DFT results

crystal & space group & method & hole mass (harmonic mean over directions) [m_e] \\
\hline
Mg3SSeTe & P3m1 & PBE+D3(BJ) & 0.505 \\